DFT-HSE06 gives Cd4Hg2MgZnTe8 (P1) a D_calc of 5.938 g/cm3, a mean nearest-neighbor separation of 2.777 angstrom, a lattice constant a of 7.952 angstrom, a cell length b of 9.188 angstrom, a c-axis length of 9.188 angstrom and an average bond length from Zn to its 4 closest atoms of 2.693 angstrom. DFT-PBEsol gives triclinic W2MoCrC3N (No. 1) a D_calc of 12.13 g/cm3, a mean nearest-neighbor separation of 2.109 angstrom, a lattice constant a of 4.913 angstrom, a cell length b of 4.914 angstrom, a c-axis length of 11.11 angstrom and an average bond length from N to its 6 closest atoms of 2.146 angstrom. DFT-PBEsol predicts that Co2Ni3Pt5Cu6 (P1) has a D_calc of 13.86 g/cm3, a mean nearest-neighbor separation of 2.523 angstrom, a lattice constant a of 4.509 angstrom, a cell length b of 5.287 angstrom, a c-axis length of 9.112 angstrom and an average bond length from Ni to its 12 closest atoms of 2.619 angstrom. DFT-HSE06 gives orthorhombic SrPb4Se4S (No. 71) a D_calc of 7.218 g/cm3, a mean nearest-neighbor separation of 3.057 angstrom, a lattice constant a of 4.352 angstrom, a cell length b of 6.139 angstrom, a c-axis length of 21.77 angstrom and an average bond length from Se to its 6 closest atoms of 3.085 angstrom. DFT-r2SCAN gives monoclinic Sr2AgB2S6 (No. 12) a D_calc of 3.473 g/cm3, a mean nearest-neighbor separation of 2.084 angstrom, a cell length b of 6.221 angstrom, a c-axis length of 7.227 angstrom, a cell angle beta (conventional cell) of 114.5 degrees and an average bond length from Sr to its 14 closest atoms of 3.415 angstrom. DFT-r2SCAN gives orthorhombic Mg4As2N (No. 69) a D_calc of 3.699 g/cm3, a mean nearest-neighbor separation of 2.267 angstrom and an average bond length from As to its 9 closest atoms of 2.880 angstrom. DFT-r2SCAN predicts that orthorhombic Mn2ReCdGe2 (No. 66) has a D_calc of 8.605 g/cm3, a mean nearest-neighbor separation of 2.584 angstrom, a lattice constant a of 5.585 angstrom, a cell length b of 9.700 angstrom, a c-axis length of 7.891 angstrom and an average bond length from Mn to its 10 closest atoms of 2.701 angstrom. DFT-r2SCAN gives orthorhombic In4Al4N2AsP5 (No. 44) a D_calc of 4.222 g/cm3, a mean nearest-neighbor separation of 2.225 angstrom, a lattice constant a of 7.689 angstrom, a cell length b of 7.809 angstrom, a c-axis length of 10.81 angstrom and an average bond length from As to its 4 closest atoms of 2.483 angstrom. DFT-HSE06 gives monoclinic Al8AsP3Sb4 (No. 5) a D_calc of 3.643 g/cm3, a mean nearest-neighbor separation of 2.460 angstrom, a lattice constant a of 8.268 angstrom, a cell length b of 11.61 angstrom, a c-axis length of 8.269 angstrom and a cell angle beta (conventional cell) of 90.00 degrees. DFT-r2SCAN predicts that Cd3HgSe2S2 (Amm2) has a D_calc of 5.773 g/cm3, a mean nearest-neighbor separation of 2.585 angstrom, a lattice constant a of 4.264 angstrom, a cell length b of 8.521 angstrom, a c-axis length of 12.03 angstrom and an average bond length from S to its 4 closest atoms of 2.568 angstrom. r2SCAN+D3(BJ) gives tetragonal Nb8Se3S (No. 107) a D_calc of 7.640 g/cm3, a mean nearest-neighbor separation of 2.663 angstrom, a lattice constant a of 4.763 angstrom, a c-axis length of 19.40 angstrom, an average bond length from Se to its 5 closest atoms of 2.685 angstrom and an average bond length from S to its 5 closest atoms of 2.561 angstrom. DFT-HSE06 gives orthorhombic PbZn3SSe3 (No. 25) a D_calc of 5.452 g/cm3, a mean nearest-neighbor separation of 2.503 angstrom, a lattice constant a of 4.056 angstrom, a cell length b of 8.854 angstrom, a c-axis length of 5.701 angstrom and an average bond length from Zn to its 4 closest atoms of 2.466 angstrom. DFT-r2SCAN predicts that monoclinic Y6AsP4Bi (No. 12) has a D_calc of 5.302 g/cm3, a mean nearest-neighbor separation of 2.828 angstrom, a lattice constant a of 7.129 angstrom, a cell length b of 12.34 angstrom, a c-axis length of 7.119 angstrom and a cell angle beta (conventional cell) of 109.8 degrees. DFT-r2SCAN predicts that rhombohedral TiV3O6 (No. 146) has a D_calc of 4.814 g/cm3, a mean nearest-neighbor separation of 1.968 angstrom, a lattice constant a of 5.021 angstrom, a c-axis length of 14.06 angstrom, an average bond length from V to its 6 closest atoms of 2.042 angstrom and an average bond length from Ti to its 6 closest atoms of 2.008 angstrom. DFT-PBEsol gives monoclinic Ti2CoIrRh2 (No. 13) a D_calc of 11.31 g/cm3, a mean nearest-neighbor separation of 2.583 angstrom, a lattice constant a of 5.327 angstrom, a cell length b of 7.612 angstrom, a c-axis length of 8.297 angstrom and a cell angle beta (conventional cell) of 105.2 degrees. DFT-PBEsol predicts that orthorhombic Ga4Al2As5P (No. 21) has a D_calc of 4.587 g/cm3, a mean nearest-neighbor separation of 2.419 angstrom, a lattice constant a of 5.628 angstrom, a cell length b of 16.88 angstrom, a c-axis length of 5.628 angstrom and an average bond length from P to its 4 closest atoms of 2.379 angstrom.